HfVN2F2 (Pm), +0.75% shear strain between [100] and [010]; DFT (PBEsol); mean nearest-neighbour (NN) spacing 1.968 Å; shortest Hf–neighbor distance in the first coordination shell 2.010 Å; maximum first-shell Hf–neighbour separation r_max 2.237 Å
bismuth(III) telluride (R-3m), biaxially strained by +2% in the (0001) plane, cell otherwise fixed; PBE+D3(BJ); mean nearest-neighbour (NN) spacing 3.130 Å; shortest Bi–neighbor distance in the first coordination shell 3.094 Å; maximum first-shell Bi–neighbour separation r_max 3.274 Å
GeNiSi (F-43m), constrained to the CoNiSi lattice; DFT (PBEsol); mean nearest-neighbour (NN) spacing 2.291 Å; ⟨d_NN⟩ (Ge site, 4-fold coordination) 2.291 Å
Ta3Mo2CrN6 (C2/m), biaxially strained by -2.25% in the (001) plane, cell otherwise fixed; DFT (PBE); mean nearest-neighbour (NN) spacing 2.133 Å; shortest N–neighbor distance in the first coordination shell 2.104 Å; maximum first-shell N–neighbour separation r_max 2.246 Å
TaNbO5 (Amm2); DFT (PBEsol) (remark: doubtful: the cells may differ in a second way, such as a distortion that only some of them made, so their differences needn't come from the stated change); mean nearest-neighbour (NN) spacing 1.925 Å
Sc2CO (R-3m), constrained to the In2CO lattice; DFT (PBEsol); mean nearest-neighbour (NN) spacing 2.356 Å; ⟨d_NN⟩ (Sc site, 6-fold coordination) 2.378 Å
PdAu2Al2Sb (P-4m2), constrained to the PdAu2In2Sb lattice; DFT-LDA; mean nearest-neighbour (NN) spacing 2.757 Å; ⟨d_NN⟩ (Al site, 4-fold coordination) 2.762 Å
TiSnSe4, nanosheet; DFT (PBEsol); mean nearest-neighbour (NN) spacing 2.583 Å; thickness between the outermost atoms 3.149 Å; lattice parameter a 3.583 Å; unit-cell parameter b 6.513 Å; ⟨d_NN⟩ (Ti site, 6-fold coordination) 2.563 Å
CsRbBr8 (Pc), constrained to the CsRbI8 lattice; DFT (PBE); mean nearest-neighbour (NN) spacing 2.783 Å; average distance from the Br site to the atoms in its nearest-neighbour shell 2.594 Å
Ga3P2As (P3m1), +3% shear strain between [11-20] and [0001]; DFT (PBEsol); mean nearest-neighbour (NN) spacing 2.365 Å; shortest Ga–neighbor distance in the first coordination shell 2.352 Å; maximum first-shell Ga–neighbour separation r_max 2.446 Å
TiMo3Se4Te4, sheet; DFT (PBE); mean nearest-neighbour (NN) spacing 2.625 Å; thickness between the outermost atoms 3.857 Å; lattice parameter a 6.972 Å; ⟨d_NN⟩ (Mo site, 6-fold coordination) 2.681 Å
InCr2FeO4F4, nanosheet; DFT (PBE) (remark: not the ground state); mean nearest-neighbour (NN) spacing 2.009 Å; thickness between the outermost atoms 4.445 Å; lattice parameter a 3.949 Å; unit-cell parameter b 6.207 Å; ⟨d_NN⟩ (F site, 2-fold coordination) 2.013 Å
TaWMo2Se8 (Pmm2), +3.38% shear, axes [100] and [001]; PBE+D3(BJ); mean nearest-neighbour (NN) spacing 2.532 Å; shortest W–neighbor distance in the first coordination shell 2.529 Å; maximum first-shell W–neighbour separation r_max 2.552 Å
CaHfAg2Sn4 (P4/mmm), -1.5% uniaxial strain along [110], other dimensions held; DFT (PBEsol); mean nearest-neighbour (NN) spacing 3.067 Å; shortest Ag–neighbor distance in the first coordination shell 3.036 Å; maximum first-shell Ag–neighbour separation r_max 3.206 Å
Ge3Si (P-4m2), uniaxial [001] strain of +2%, laterally clamped; DFT (PBE); mean nearest-neighbour (NN) spacing 2.462 Å; shortest Si–neighbor distance in the first coordination shell 2.451 Å; maximum first-shell Si–neighbour separation r_max 2.451 Å
HfVS2Se2, nanosheet; DFT (PBEsol); mean nearest-neighbour (NN) spacing 2.441 Å; thickness between the outermost atoms 3.091 Å; lattice parameter a 3.452 Å; unit-cell parameter b 5.990 Å; ⟨d_NN⟩ (V site, 6-fold coordination) 2.450 Å
silver tetraiodobismuthate (Imma), +4.5% shear, axes [100] and [001]; r2SCAN meta-GGA; mean nearest-neighbour (NN) spacing 3.057 Å; shortest I–neighbor distance in the first coordination shell 3.005 Å; maximum first-shell I–neighbour separation r_max 3.312 Å
Ir3Pt (Pm-3m), constrained to the Ni3Pt lattice; DFT (PBEsol); mean nearest-neighbour (NN) spacing 2.546 Å; ⟨d_NN⟩ (Ir site, 12-fold coordination) 2.546 Å
barium disulfide (C2/c), +6.75% shear, axes [100] and [010]; DFT (PBE); mean nearest-neighbour (NN) spacing 2.475 Å; shortest Ba–neighbor distance in the first coordination shell 3.156 Å; maximum first-shell Ba–neighbour separation r_max 3.295 Å
Co3Ni2Si10 (Immm), +2.4% shear strain between [001] and [100]; DFT (PBE); mean nearest-neighbour (NN) spacing 2.315 Å; shortest Co–neighbor distance in the first coordination shell 2.308 Å; maximum first-shell Co–neighbour separation r_max 2.323 Å
1T-tantalum(IV) sulfide, uniaxial [1-100] strain of +1%, laterally clamped; PBE+D3(BJ); mean nearest-neighbour (NN) spacing 2.467 Å; shortest Ta–neighbor distance in the first coordination shell 2.467 Å; maximum first-shell Ta–neighbour separation r_max 2.472 Å
lead monoxide, nanosheet, biaxially strained in plane by +0.5%; DFT (PBEsol); mean nearest-neighbour (NN) spacing 2.228 Å; thickness between the outermost atoms 2.702 Å; shortest Pb–neighbor distance in the first coordination shell 2.228 Å; maximum first-shell Pb–neighbour separation r_max 2.472 Å
Cs2Pd3Se4 (Fddd), constrained to the Rb2Pd3Se4 lattice; DFT (PBEsol); mean nearest-neighbour (NN) spacing 2.699 Å; ⟨d_NN⟩ (Cs site, 17-fold coordination) 3.792 Å
VPd3 (I4/mmm), on the lattice of MnPd3; DFT (PBE); mean nearest-neighbour (NN) spacing 2.747 Å; ⟨d_NN⟩ (V site, 12-fold coordination) 2.778 Å
TaMoC2 (P4/mmm), +2% uniaxial strain along [110], other dimensions held; DFT (PBE); mean nearest-neighbour (NN) spacing 2.212 Å; shortest Ta–neighbor distance in the first coordination shell 2.212 Å; maximum first-shell Ta–neighbour separation r_max 2.256 Å
fluorite-type cobalt disilicide (Fm-3m), +6.75% shear, axes [110] and [001]; DFT (PBE); mean nearest-neighbour (NN) spacing 2.292 Å; shortest Si–neighbor distance in the first coordination shell 2.292 Å; maximum first-shell Si–neighbour separation r_max 2.349 Å
Mo2ReS3Se3, nanosheet, biaxially strained in plane by +1%; DFT (PBE); mean nearest-neighbour (NN) spacing 2.445 Å; thickness between the outermost atoms 3.359 Å; shortest Re–neighbor distance in the first coordination shell 2.409 Å; maximum first-shell Re–neighbour separation r_max 2.545 Å
SnCdSeTe (Pmn2_1), constrained to the SnGeSeTe lattice; rev-vdW-DF2; mean nearest-neighbour (NN) spacing 2.774 Å; ⟨d_NN⟩ (Cd site, 3-fold coordination) 2.693 Å
BaCaTi2O6 (Cmcm), constrained to the SrCaTi2O6 lattice; DFT (PBEsol); mean nearest-neighbour (NN) spacing 2.058 Å; ⟨d_NN⟩ (Ba site, 10-fold coordination) 2.705 Å
MnVO4 (Cmmm), biaxially strained by +2% in the (001) plane, cell otherwise fixed; DFT (PBE); mean nearest-neighbour (NN) spacing 1.917 Å; shortest V–neighbor distance in the first coordination shell 1.916 Å; maximum first-shell V–neighbour separation r_max 1.963 Å
Hf3ZrSe7Te, nanosheet, biaxially strained in plane by +1.2%; DFT (PBEsol); mean nearest-neighbour (NN) spacing 2.676 Å; thickness between the outermost atoms 3.440 Å; shortest Hf–neighbor distance in the first coordination shell 2.646 Å; maximum first-shell Hf–neighbour separation r_max 2.894 Å
ZrSnS4 (P-3m1), on the lattice of VSnS4; PBE+D3(BJ); mean nearest-neighbour (NN) spacing 2.521 Å; ⟨d_NN⟩ (Zr site, 6-fold coordination) 2.519 Å